Relaxed structures from a DFT study of these cases:
- P on Si's site with added H near the interface of SiO2 on the polar faces of 4H-SiC
- P on Si's site near the interface of SiO2 on the polar faces of 4H-SiC

They can include metastable forms and reference structures, such as a clean host or a free molecule. Learned potentials proposed many of the starting structures, and made any amorphous part.

A periodic cell (C91H9O63PSi119), relaxed in r2SCAN:
283
Lattice="11.0972 0 0 -0.4268 11.089 0 -0.8096 0.6209 25.9901" pbc="T T T"
C 4.061 4.641 0.499
C 4.931 1.64 0.637
C 3.17 7.632 0.619
C 7.959 1.048 0.726
C 1.884 2.389 0.749
C 0.971 5.308 0.72
C 6.157 6.87 0.693
C 8.276 9.033 0.693
C 2.316 10.567 0.747
C 10.849 0.118 0.752
C 10.012 3.059 0.775
C 7.032 3.898 0.77
C 9.183 6.074 0.807
C 0.183 8.295 0.793
C 5.302 9.822 0.774
Si 3.625 2.905 1.224
Si 2.753 5.86 1.162
Si 6.594 2.183 1.338
Si 5.737 5.138 1.288
Si 7.853 7.328 1.344
Si 4.876 8.092 1.324
Si 1.895 8.825 1.333
Si 7.032 10.328 1.259
Si 1.457 0.668 1.367
Si 0.604 3.586 1.374
Si 8.737 4.325 1.382
Si -0.226 6.592 1.427
Si 9.983 9.505 1.367
Si 4.032 11.049 1.351
Si 9.632 1.372 1.483
C 2.751 5.852 3.12
C 1.466 0.675 3.248
C 6.593 2.161 3.225
C 3.619 2.908 3.153
C 5.727 5.121 3.19
C 7.875 7.326 3.228
C 4.878 8.08 3.21
C 1.905 8.812 3.224
C 10.001 9.527 3.249
C 7.035 10.319 3.181
C 4.033 11.044 3.231
C 9.602 1.397 3.318
C 0.618 3.618 3.253
C 8.735 4.365 3.256
C -0.222 6.58 3.282
Si 6.171 0.438 3.848
Si 3.182 1.188 3.842
Si 5.309 3.396 3.835
Si 2.34 4.135 3.813
Si 7.437 5.602 3.85
Si 4.448 6.351 3.82
Si 1.496 7.08 3.846
Si 6.591 8.579 3.829
Si 0.21 1.904 3.91
Si 8.298 2.641 3.881
Si 10.445 4.852 3.885
Si 9.581 7.811 3.882
Si 3.606 9.314 3.857
Si 0.619 10.033 3.871
Si 8.729 10.759 3.885
C 6.171 0.428 5.739
C 3.18 1.186 5.741
C 5.312 3.391 5.738
C 2.343 4.138 5.727
C 7.441 5.604 5.744
C 4.454 6.356 5.73
C 1.492 7.082 5.745
C 6.591 8.576 5.731
C 0.203 1.907 5.785
C 8.298 2.64 5.763
C 10.442 4.858 5.765
C 9.583 7.815 5.768
C 3.608 9.314 5.754
C 0.623 10.037 5.768
C 8.732 10.765 5.763
Si 1.482 0.678 6.395
Si 9.583 1.406 6.378
Si 6.586 2.148 6.371
Si 3.61 2.902 6.377
Si 0.641 3.638 6.377
Si 8.727 4.369 6.371
Si 5.729 5.121 6.363
Si 2.762 5.855 6.384
Si -0.218 6.586 6.372
Si 7.862 7.335 6.362
Si 4.886 8.082 6.372
Si 1.909 8.806 6.387
Si 10.012 9.54 6.394
Si 7.025 10.293 6.376
Si 4.032 11.045 6.369
C 8.73 4.367 8.25
C 7.856 7.341 8.244
C 1.48 0.678 8.287
C 9.585 1.405 8.251
C 6.582 2.14 8.254
C 3.608 2.897 8.273
C 0.646 3.638 8.255
C 5.723 5.126 8.252
C 2.761 5.857 8.287
C -0.215 6.589 8.25
C 4.892 8.096 8.284
C 1.911 8.804 8.283
C 10.013 9.542 8.28
C 7.033 10.303 8.257
C 4.026 11.05 8.255
Si 6.992 3.867 8.845
Si 9.158 6.122 8.834
Si 7.884 0.937 8.908
Si 4.879 1.672 8.932
Si 1.909 2.408 8.924
Si 10.042 3.118 8.852
Si 4.027 4.611 8.922
Si 1.051 5.353 8.92
Si 6.154 6.85 8.894
Si 3.2 7.582 8.92
Si 0.2 8.307 8.904
Si 8.295 9.058 8.899
Si 5.323 9.848 8.876
Si 2.336 10.534 8.911
Si -0.662 11.274 8.906
C 10.052 3.102 10.714
C 6.987 3.837 10.694
C 9.145 6.126 10.685
C 5.364 10.008 10.734
C 7.905 0.95 10.822
C 1.901 2.405 10.833
C 4.022 4.586 10.821
C 1.035 5.332 10.826
C 6.166 6.795 10.804
C 3.169 7.546 10.837
C 0.204 8.293 10.797
C 8.291 9.051 10.798
C 2.335 10.529 10.803
C -0.667 11.274 10.8
C 4.873 1.684 10.866
Si 8.725 4.354 11.115
H 5.139 9.005 11.079
Si 1.47 0.673 11.415
Si 5.752 5.045 11.433
Si -0.262 6.556 11.409
Si 7.876 7.312 11.41
Si 1.903 8.812 11.438
Si 10.016 9.542 11.403
Si 7.051 10.323 11.435
Si 9.598 1.438 11.456
Si 6.61 2.163 11.455
Si 3.589 2.901 11.508
Si 0.597 3.618 11.465
Si 2.752 5.803 11.501
Si 4.018 11.048 11.474
P 4.717 7.319 11.777
C 8.738 4.327 12.839
C 1.472 0.665 13.274
C 5.838 5.024 13.313
C -0.3 6.526 13.312
C 7.888 7.26 13.299
C 1.875 8.784 13.307
C 10.013 9.549 13.274
C 7.02 10.271 13.324
C 9.583 1.442 13.437
C 6.622 2.151 13.392
C 0.554 3.607 13.422
C 2.726 5.825 13.403
C 4.018 10.974 13.398
C 3.576 2.909 13.477
C 4.908 8.034 13.485
Si 7.634 5.413 13.826
Si 8.355 2.864 13.894
Si 10.192 4.779 13.868
Si 4.528 6.23 13.912
Si 1.399 7.057 13.926
Si 9.586 7.807 13.862
Si 0.612 10.036 13.898
Si 8.727 10.77 13.937
Si 6.168 0.411 13.971
Si 3.159 1.137 13.97
Si 0.22 1.859 14.005
Si 5.351 3.373 13.995
Si 6.666 8.527 13.97
Si 3.542 9.22 14.046
Si 2.222 4.17 14.078
C 8.726 4.39 15.167
H 1.223 7.165 15.37
O 9.525 7.944 15.493
O 0.665 10.199 15.545
O 6.049 0.41 15.588
O 2.958 1.007 15.602
O 5.501 3.559 15.632
O 4.756 6.087 15.562
O 6.978 8.568 15.605
O 8.728 10.518 15.571
O 0.429 1.645 15.667
O 1.971 4.436 15.699
O 3.325 8.937 15.663
Si 8.477 9.009 16.145
Si 1.532 0.531 16.234
H 8.71 4.428 16.253
Si 5.169 4.862 16.54
H 10.397 1.734 17.108
Si 2.393 5.105 17.123
O 2.444 6.723 17.104
Si 3.078 8.222 17.118
Si 6.212 0.731 17.151
O 7.44 1.768 17.314
O 3.867 4.524 17.442
O 6.265 5.247 17.662
O 8.745 8.957 17.712
O 4.876 1.437 17.757
O 4.541 8.157 17.788
O 1.229 11.489 17.834
O 6.073 10.39 17.874
O 10.005 1.507 17.962
O 2.087 9.083 18.07
Si 8.595 2.14 18.383
O 1.492 4.569 18.358
O 8.722 3.762 18.511
Si 5.573 9.048 18.641
O 8.947 6.472 18.695
Si 8.386 7.976 18.944
Si 1.476 10.305 18.944
O 6.775 8.048 19.05
Si 4.551 2.195 19.158
O 2.988 2.581 19.302
Si 5.88 5.015 19.26
O 5.489 3.459 19.432
Si 8.701 5.065 19.478
O 0.055 10.003 19.64
Si 1.879 3.684 19.674
H 4.831 5.912 19.734
O 8.14 1.447 19.775
O 4.844 9.529 19.987
O 7.229 5.215 20.136
O 0.525 2.976 20.216
O 2.498 10.644 20.177
O 4.965 1.138 20.3
O 9.043 8.575 20.279
O 9.803 4.859 20.636
Si 4.052 10.741 20.678
Si 10.085 9.688 20.811
O 2.431 4.636 20.897
Si 8.656 1.161 21.274
Si -0.525 3.594 21.3
O 9.245 10.982 21.3
O 9.506 2.471 21.728
O 1.05 6.697 21.752
O -0.229 9.032 22.07
O 7.341 0.921 22.208
Si 1.642 5.245 22.183
O 4.516 10.646 22.23
O 0.395 4.22 22.504
Si 0.195 7.643 22.752
Si 5.614 11.516 23.065
O 9.963 6.806 23.197
O 2.521 5.512 23.517
O 5.209 1.568 23.82
O 1.143 7.924 24.042
O 8.829 4.471 24.092
O 4.116 3.708 24.219
O 9.764 2.042 24.312
O 5.078 5.998 24.305
O 3.936 8.192 24.263
O 6.678 8.252 24.271
O 2.385 10.125 24.326
O 8.706 10.385 24.324
O 6.156 10.659 24.311
O -0.003 11.245 24.323
O 2.615 1.595 24.36
Si 9.589 5.887 24.466
Si 3.679 5.182 24.605
Si 4.072 2.211 24.742
Si 5.32 7.521 24.814
Si 2.441 8.569 24.759
Si 7.316 9.676 24.831
Si 1.496 11.328 24.895
Si 9.63 11.635 24.878
Si 8.795 3.132 25.037
O 7.441 2.152 25.317
O -0.094 5.674 25.279
O 8.548 6.774 25.348
H 0.993 3.023 25.644
H 6.254 4.509 25.665
H -0.645 8.867 25.688
H 4.459 10.452 25.672

A periodic cell (C91H9O63PSi119), relaxed in r2SCAN:
283
Lattice="11.0972 0 0 -0.4268 11.089 0 -0.8096 0.6209 25.9901" pbc="T T T"
C 4.063 4.636 0.483
C 4.93 1.636 0.627
C 3.173 7.625 0.608
C 10.851 0.11 0.742
C 7.961 1.04 0.712
C 1.885 2.382 0.736
C 0.972 5.3 0.705
C 6.161 6.862 0.677
C 8.277 9.024 0.682
C 2.317 10.559 0.736
C 10.014 3.05 0.762
C 7.035 3.888 0.754
C 9.184 6.064 0.794
C 0.184 8.287 0.779
C 5.304 9.816 0.759
Si 2.755 5.853 1.146
Si 3.625 2.899 1.211
Si 7.035 10.321 1.245
Si 6.597 2.174 1.324
Si 5.741 5.129 1.27
Si 7.856 7.319 1.33
Si 4.88 8.085 1.308
Si 1.896 8.817 1.319
Si 4.034 11.043 1.337
Si 1.459 0.661 1.355
Si 0.605 3.578 1.361
Si 8.739 4.315 1.369
Si -0.224 6.583 1.411
Si 9.984 9.498 1.353
Si 9.633 1.364 1.472
C 3.621 2.898 3.138
C 2.751 5.841 3.101
C 1.469 0.669 3.236
C 6.597 2.15 3.212
C 0.619 3.608 3.241
C 8.738 4.354 3.243
C 5.732 5.109 3.17
C 7.88 7.317 3.211
C 4.881 8.071 3.19
C 1.905 8.805 3.207
C 10.002 9.521 3.234
C 7.037 10.312 3.166
C 4.036 11.037 3.216
C 9.603 1.388 3.309
C -0.22 6.57 3.265
Si 6.173 0.429 3.837
Si 3.185 1.179 3.831
Si 5.311 3.383 3.817
Si 2.341 4.122 3.797
Si 7.441 5.592 3.831
Si 4.451 6.338 3.793
Si 1.498 7.071 3.826
Si 6.596 8.571 3.807
Si 3.608 9.307 3.834
Si 0.211 1.895 3.901
Si 8.3 2.632 3.872
Si 10.447 4.843 3.873
Si 9.587 7.804 3.864
Si 0.618 10.028 3.854
Si 8.73 10.751 3.875
C 6.173 0.417 5.732
C 3.183 1.174 5.735
C 5.315 3.374 5.718
C 2.344 4.119 5.708
C 7.446 5.595 5.723
C 4.456 6.338 5.694
C 1.496 7.072 5.724
C 9.594 7.809 5.746
C 6.597 8.566 5.704
C 3.609 9.305 5.726
C 0.62 10.034 5.748
C 0.202 1.898 5.779
C 8.299 2.632 5.756
C 10.445 4.85 5.755
C 8.731 10.757 5.757
Si 5.73 5.103 6.328
Si 2.765 5.836 6.347
Si 7.875 7.331 6.331
Si 4.889 8.066 6.324
Si 1.484 0.669 6.386
Si 9.581 1.396 6.375
Si 6.588 2.136 6.365
Si 3.615 2.891 6.368
Si 0.642 3.628 6.367
Si 8.729 4.363 6.362
Si -0.212 6.58 6.358
Si 1.906 8.804 6.354
Si 10.014 9.533 6.383
Si 7.024 10.278 6.367
Si 4.035 11.028 6.359
C 8.732 4.364 8.245
C 5.728 5.101 8.207
C 2.761 5.83 8.24
C -0.209 6.586 8.241
C 7.878 7.34 8.203
C 4.892 8.063 8.212
C 1.904 8.809 8.238
C 1.484 0.672 8.281
C 9.579 1.395 8.253
C 6.586 2.127 8.256
C 3.618 2.885 8.274
C 0.646 3.63 8.25
C 10.016 9.538 8.275
C 7.028 10.282 8.256
C 4.032 11.025 8.254
Si 10.04 3.112 8.849
Si 6.993 3.863 8.835
Si 9.163 6.124 8.827
Si 6.182 6.821 8.81
Si 3.176 7.563 8.83
Si 7.876 0.913 8.913
Si 4.886 1.646 8.931
Si 1.914 2.404 8.915
Si 4.04 4.611 8.899
Si 1.06 5.35 8.9
Si 0.209 8.306 8.894
Si 8.299 9.047 8.893
Si 5.317 9.794 8.856
Si 2.338 10.523 8.9
Si -0.659 11.271 8.901
C 10.049 3.106 10.714
C 6.978 3.866 10.696
C 9.149 6.14 10.687
C 6.167 6.837 10.69
C 3.202 7.568 10.711
C 7.872 0.907 10.835
C 1.913 2.414 10.824
C 4.046 4.612 10.819
C 1.065 5.357 10.818
C 0.221 8.302 10.795
C 8.3 9.048 10.801
C 5.31 9.756 10.751
C 2.336 10.523 10.8
C -0.662 11.281 10.794
C 4.886 1.631 10.87
Si 8.729 4.369 11.115
P 4.892 8.029 11.233
Si 1.479 0.681 11.41
Si 5.762 5.115 11.413
Si -0.251 6.573 11.403
Si 7.865 7.324 11.425
Si 1.931 8.805 11.438
Si 10.025 9.549 11.396
Si 9.59 1.428 11.457
Si 6.607 2.164 11.455
Si 3.608 2.898 11.499
Si 0.612 3.631 11.459
Si 2.788 5.855 11.46
Si 7.018 10.255 11.477
Si 4.024 10.971 11.501
C 8.738 4.36 12.841
H 4.947 8.193 13.025
C 1.486 0.688 13.267
C 5.809 5.131 13.32
C -0.276 6.546 13.306
C 1.926 8.802 13.335
C 10.026 9.569 13.259
C 9.596 1.466 13.435
C 6.627 2.188 13.381
C 0.578 3.642 13.415
C 2.814 5.892 13.372
C 7.878 7.303 13.357
C 7.02 10.268 13.395
C 4.025 10.972 13.44
C 3.59 2.932 13.461
Si 7.642 5.455 13.839
Si 8.363 2.891 13.891
Si 10.204 4.805 13.863
Si 1.435 7.08 13.918
Si 9.615 7.834 13.869
Si 0.625 10.054 13.887
Si 6.171 0.443 13.997
Si 3.17 1.158 13.97
Si 0.241 1.887 14.008
Si 5.354 3.416 13.972
Si 2.264 4.215 14.048
Si 8.752 10.793 13.95
Si 4.553 6.308 14.114
C 4.937 8.11 14.153
Si 6.699 8.557 14.228
Si 3.523 9.265 14.294
C 8.734 4.409 15.168
H 1.288 7.115 15.369
O 9.684 7.994 15.502
O 0.619 10.24 15.529
O 6.053 0.474 15.615
O 2.962 1.028 15.602
O 5.526 3.495 15.616
O 8.852 10.576 15.589
O 0.456 1.683 15.672
O 2.017 4.479 15.67
O 4.692 5.94 15.702
O 7.191 8.613 15.803
O 3.037 9.114 15.872
Si 1.539 0.539 16.239
Si 8.699 9.077 16.22
H 8.722 4.441 16.255
Si 5.156 4.707 16.621
H 10.411 1.786 17.083
Si 2.405 5.072 17.14
Si 6.214 0.817 17.175
O 2.47 6.692 17.177
Si 2.994 8.235 17.247
O 7.469 1.824 17.329
O 3.836 4.389 17.502
O 6.258 5.101 17.726
O 4.903 1.574 17.776
O 4.518 8.222 17.782
O 8.978 9.019 17.786
O 1.268 11.433 17.832
O 10.039 1.563 17.949
O 6.037 10.478 17.908
O 1.463 4.516 18.338
O 1.989 8.97 18.283
Si 8.632 2.181 18.397
O 8.75 3.801 18.55
Si 5.578 9.097 18.622
O 8.961 6.517 18.73
O 6.83 8.13 18.948
Si 8.443 8.04 18.961
Si 1.448 10.306 19.017
Si 4.53 2.22 19.223
Si 5.875 5.012 19.337
O 2.951 2.538 19.369
Si 8.712 5.109 19.509
O 5.412 3.496 19.626
Si 1.848 3.668 19.683
H 4.859 5.985 19.733
O 0.015 10.114 19.721
O 8.183 1.461 19.778
O 4.86 9.507 20.002
O 0.489 2.983 20.24
O 7.24 5.243 20.173
O 2.499 10.649 20.224
O 4.984 1.105 20.289
O 9.018 8.621 20.345
O 9.813 4.912 20.668
Si 4.062 10.719 20.692
O 2.404 4.654 20.877
Si 10.059 9.736 20.882
Si 8.645 1.203 21.299
Si -0.54 3.629 21.326
O 9.224 11.023 21.39
O 1.045 6.72 21.75
O 9.468 2.529 21.753
O -0.236 9.055 22.113
O 7.315 0.964 22.207
Si 1.639 5.267 22.174
O 4.524 10.635 22.243
O 0.398 4.243 22.521
Si 0.188 7.651 22.761
Si 5.611 11.522 23.07
O 9.958 6.806 23.192
O 2.535 5.533 23.496
O 5.202 1.564 23.827
O 8.83 4.461 24.08
O 1.139 7.914 24.052
O 4.099 3.704 24.201
O 9.769 2.032 24.303
O 5.086 5.99 24.292
O 3.937 8.181 24.251
O 6.678 8.251 24.255
O 2.389 10.117 24.314
O 8.713 10.372 24.317
O 6.169 10.664 24.308
O -0.001 11.234 24.313
O 2.608 1.589 24.351
Si 9.587 5.878 24.454
Si 3.681 5.182 24.589
Si 4.061 2.211 24.736
Si 5.324 7.514 24.799
Si 2.444 8.562 24.752
Si 7.32 9.67 24.821
Si 1.497 11.318 24.883
Si 9.634 11.625 24.868
Si 8.799 3.123 25.025
O 7.445 2.143 25.304
O -0.096 5.661 25.266
O 8.543 6.762 25.336
H 0.993 3.016 25.631
H 6.26 4.497 25.649
H -0.646 8.861 25.673
H 4.462 10.449 25.657

A periodic cell (C91H9O63PSi119, charge +1, net moment 1 μB), relaxed in r2SCAN:
283
Lattice="11.0972 0 0 -0.4268 11.089 0 -0.8096 0.6209 25.9901" pbc="T T T"
C 4.064 4.637 0.487
C 4.931 1.637 0.63
C 3.174 7.627 0.611
C 10.852 0.112 0.744
C 7.962 1.041 0.715
C 1.887 2.383 0.74
C 0.973 5.301 0.707
C 6.161 6.864 0.68
C 8.279 9.026 0.685
C 2.318 10.56 0.738
C 10.014 3.051 0.766
C 7.035 3.89 0.757
C 9.185 6.065 0.797
C 0.185 8.289 0.783
C 5.305 9.818 0.763
Si 2.756 5.854 1.144
Si 3.626 2.901 1.211
Si 7.036 10.322 1.243
Si 6.597 2.175 1.323
Si 5.741 5.13 1.269
Si 7.857 7.32 1.329
Si 4.881 8.086 1.308
Si 1.897 8.819 1.318
Si 4.034 11.044 1.337
Si 1.46 0.662 1.355
Si 0.606 3.579 1.36
Si 8.74 4.316 1.369
Si -0.223 6.585 1.412
Si 9.985 9.499 1.353
Si 9.635 1.365 1.472
C 3.621 2.9 3.143
C 2.752 5.843 3.106
C 1.47 0.67 3.24
C 6.598 2.152 3.216
C 0.62 3.61 3.245
C 8.739 4.356 3.246
C 5.732 5.11 3.175
C 7.88 7.319 3.216
C 4.882 8.072 3.196
C 1.906 8.806 3.211
C 10.003 9.522 3.239
C 7.038 10.313 3.17
C 4.037 11.038 3.221
C 9.604 1.389 3.312
C -0.219 6.571 3.27
Si 6.174 0.431 3.834
Si 3.185 1.181 3.83
Si 5.312 3.385 3.817
Si 2.342 4.125 3.796
Si 7.442 5.594 3.83
Si 4.451 6.339 3.792
Si 1.499 7.072 3.825
Si 6.597 8.573 3.806
Si 3.608 9.309 3.833
Si 0.212 1.897 3.9
Si 8.301 2.633 3.87
Si 10.447 4.844 3.871
Si 9.587 7.805 3.863
Si 0.62 10.029 3.854
Si 8.731 10.752 3.873
C 6.174 0.419 5.736
C 3.184 1.176 5.74
C 5.315 3.377 5.725
C 2.344 4.122 5.715
C 7.446 5.596 5.729
C 4.457 6.34 5.702
C 1.496 7.074 5.729
C 6.598 8.568 5.711
C 3.609 9.307 5.733
C 0.203 1.899 5.782
C 8.3 2.634 5.759
C 10.445 4.851 5.758
C 9.593 7.81 5.752
C 0.622 10.034 5.755
C 8.732 10.758 5.761
Si 5.733 5.106 6.327
Si 2.764 5.839 6.347
Si 7.875 7.33 6.33
Si 4.889 8.068 6.318
Si 1.484 0.672 6.384
Si 9.582 1.399 6.372
Si 6.59 2.139 6.362
Si 3.615 2.893 6.366
Si 0.641 3.63 6.366
Si 8.731 4.363 6.359
Si -0.213 6.58 6.356
Si 1.906 8.804 6.353
Si 10.015 9.534 6.381
Si 7.025 10.281 6.362
Si 4.037 11.032 6.355
C 8.733 4.364 8.247
C 5.729 5.105 8.219
C -0.209 6.586 8.244
C 7.876 7.339 8.215
C 4.892 8.066 8.223
C 1.484 0.674 8.283
C 9.58 1.397 8.254
C 6.586 2.13 8.257
C 3.618 2.887 8.277
C 0.647 3.632 8.254
C 2.761 5.834 8.253
C 1.905 8.807 8.252
C 10.017 9.539 8.277
C 7.029 10.286 8.263
C 4.033 11.03 8.261
Si 10.041 3.113 8.848
Si 6.997 3.862 8.834
Si 9.166 6.12 8.825
Si 6.183 6.821 8.803
Si 3.174 7.564 8.824
Si 5.319 9.805 8.836
Si 7.879 0.921 8.909
Si 4.887 1.654 8.929
Si 1.913 2.405 8.916
Si 4.038 4.608 8.901
Si 1.055 5.349 8.901
Si 0.204 8.306 8.893
Si 8.303 9.05 8.891
Si 2.335 10.528 8.9
Si -0.66 11.273 8.901
C 10.049 3.107 10.716
C 6.979 3.868 10.696
C 9.149 6.138 10.687
C 6.156 6.849 10.725
C 7.871 0.913 10.834
C 1.911 2.416 10.828
C 4.044 4.608 10.822
C 1.065 5.36 10.821
C 3.218 7.574 10.751
C 0.221 8.3 10.796
C 8.305 9.05 10.8
C 5.311 9.76 10.767
C 2.333 10.528 10.801
C -0.663 11.282 10.797
C 4.888 1.633 10.871
Si 8.731 4.367 11.118
P 4.899 8.055 11.109
Si 1.473 0.685 11.414
Si 5.756 5.094 11.417
Si -0.252 6.572 11.409
Si 7.887 7.329 11.425
Si 1.915 8.821 11.443
Si 10.03 9.552 11.401
Si 9.591 1.431 11.462
Si 6.607 2.167 11.461
Si 3.603 2.894 11.506
Si 0.609 3.629 11.464
Si 2.783 5.834 11.47
Si 7.04 10.267 11.474
Si 4.009 10.99 11.504
C 8.738 4.354 12.843
H 4.944 8.178 12.818
C 1.483 0.685 13.27
C 5.811 5.113 13.308
C -0.278 6.543 13.31
C 7.887 7.294 13.339
C 1.911 8.8 13.326
C 10.024 9.566 13.265
C 9.592 1.463 13.44
C 6.626 2.183 13.388
C 0.572 3.636 13.418
C 2.804 5.878 13.374
C 7.02 10.271 13.377
C 4.024 10.974 13.43
C 3.588 2.927 13.467
Si 7.643 5.447 13.838
Si 8.362 2.888 13.899
Si 10.201 4.801 13.869
Si 1.429 7.076 13.922
Si 9.615 7.83 13.874
Si 0.62 10.056 13.897
Si 6.171 0.44 13.999
Si 3.165 1.157 13.976
Si 0.237 1.883 14.012
Si 5.352 3.409 13.982
C 4.93 8.086 13.964
Si 8.75 10.791 13.954
Si 2.254 4.202 14.058
Si 4.547 6.277 14.076
Si 6.712 8.552 14.161
Si 3.514 9.265 14.233
C 8.729 4.41 15.172
H 1.285 7.128 15.371
O 9.637 7.981 15.504
O 0.641 10.23 15.537
O 6.052 0.453 15.612
O 2.963 1.021 15.604
O 5.523 3.543 15.617
O 8.816 10.557 15.588
O 0.454 1.676 15.671
O 2.008 4.482 15.671
O 4.737 6.019 15.676
O 7.129 8.598 15.752
O 3.131 9.058 15.819
Si 1.539 0.541 16.249
Si 8.637 9.058 16.214
H 8.713 4.444 16.259
Si 5.168 4.771 16.613
H 10.415 1.8 17.106
Si 2.396 5.083 17.143
Si 6.218 0.79 17.178
O 2.458 6.702 17.155
Si 3.016 8.231 17.231
O 7.467 1.804 17.322
O 3.846 4.439 17.477
O 6.265 5.16 17.72
O 4.899 1.536 17.769
O 4.526 8.2 17.794
O 8.912 9.003 17.776
O 1.259 11.454 17.839
O 6.049 10.446 17.897
O 10.032 1.548 17.957
O 2.01 9.008 18.226
O 1.467 4.522 18.34
Si 8.623 2.17 18.399
O 8.739 3.792 18.535
Si 5.578 9.081 18.641
O 8.96 6.504 18.721
Si 8.429 8.019 18.971
O 6.815 8.103 18.982
Si 1.451 10.312 19.011
Si 4.541 2.212 19.207
O 2.967 2.554 19.343
Si 5.885 5.017 19.334
Si 8.717 5.095 19.504
O 5.441 3.486 19.566
Si 1.858 3.669 19.685
O 0.018 10.088 19.701
O 8.169 1.456 19.779
H 4.856 5.964 19.753
O 4.851 9.514 20.005
O 0.505 2.972 20.237
O 7.248 5.235 20.174
O 2.497 10.651 20.219
O 4.981 1.112 20.293
O 9.026 8.606 20.339
O 9.825 4.894 20.653
Si 4.057 10.727 20.698
O 2.413 4.652 20.878
Si 10.065 9.725 20.873
Si 8.647 1.193 21.297
Si -0.53 3.616 21.322
O 9.227 11.013 21.371
O 9.478 2.515 21.746
O 1.048 6.716 21.749
O -0.229 9.052 22.107
O 7.321 0.955 22.211
Si 1.642 5.263 22.175
O 4.52 10.641 22.247
O 0.403 4.236 22.517
Si 0.192 7.649 22.76
Si 5.614 11.521 23.074
O 9.961 6.806 23.193
O 2.535 5.532 23.499
O 5.208 1.566 23.832
O 8.829 4.464 24.084
O 1.141 7.914 24.052
O 4.102 3.705 24.205
O 9.77 2.034 24.304
O 5.088 5.99 24.297
O 3.94 8.182 24.254
O 6.682 8.249 24.259
O 2.391 10.118 24.318
O 8.713 10.373 24.319
O 6.167 10.662 24.313
O 0 11.235 24.316
O 2.61 1.591 24.354
Si 9.589 5.88 24.455
Si 3.682 5.183 24.588
Si 4.064 2.211 24.736
Si 5.327 7.515 24.799
Si 2.446 8.563 24.75
Si 7.322 9.669 24.821
Si 1.499 11.32 24.883
Si 9.634 11.626 24.868
Si 8.799 3.125 25.026
O 7.446 2.144 25.308
O -0.095 5.66 25.27
O 8.549 6.767 25.34
H 0.995 3.017 25.634
H 6.259 4.499 25.652
H -0.645 8.862 25.677
H 4.462 10.449 25.661
